| Formula | System | Functional | Remark | Transition level above valence band of amorphous In2O3 (+3/+2) [eV] |
|---|---|---|---|---|
| N on O's site with added H near the interface of amorphous HfO2 on amorphous In2O3 | 0.6 Å into the amorphous In2O3 from interface 1 | DFT (r2SCAN) | one site in one model; one charge is only metastable; the glass itself may hold the carrier; the passivant doesn't stay bonded at the defect; includes a wider rearrangement of the stack; the same calculation in HSE06 missed its lab check | 1.14 |